compound, system, theory, remark, thermodynamic threshold (T = 0 K) [eV]
the gas-phase dissociative ionization e⁻ + Al(NH3) → Al⁺ + NH3 + 2 e⁻, -, ωB97M-V//ωB97X-D3(BJ), not checked against measurements; a structure keeps a stray imaginary mode, 6.11
gas-phase dissociative ionization e⁻ + Mo(CO)(CNMe) → Mo(CO)⁺ + CNMe + 2 e⁻, CNMe: methyl isocyanide, r2SCAN-D4//ωB97X-D3(BJ), not checked against measurements; a ground state's spin is unsure, 8.61
F⁺ fragment ion production via e⁻ + WHF4 → WHF3 + F⁺ + 2e⁻ in the gas phase, -, B2GP-PLYP-D3(BJ)//ωB97X-D3(BJ), not checked against measurements, 22.30
gas-phase dissociative ionization e⁻ + GaH(OtBu) → Ga(OtBu) + H⁺ + 2 e⁻, -, CCSD(T)//ωB97X-D3(BJ), not checked against measurements, 14.61
gas-phase dissociative ionization e⁻ + TaCl3(OiPr) → TaCl2(OiPr)⁺ + Cl + 2 e⁻, -, PBE0-D3(BJ)//ωB97X-D3(BJ), not checked against measurements, 11.00
gas-phase dissociative electron attachment e⁻ + Rh(MeCp)2 → Rh(MeCp)⁻ + MeCp, -, ωB97M-V//ωB97X-D3(BJ), not checked against measurements, 3.22
F⁺ fragment ion production via e⁻ + CHFCl2 → CHCl2 + F⁺ + 2e⁻ in the gas phase, -, r2SCAN-D4//ωB97X-D3(BJ), -, 22.00
gas-phase DEA reaction WCl3Br2 + e⁻ → WCl2Br2 + Cl⁻, -, ωB97M-V//ωB97X-D3(BJ), not checked against measurements, -0.99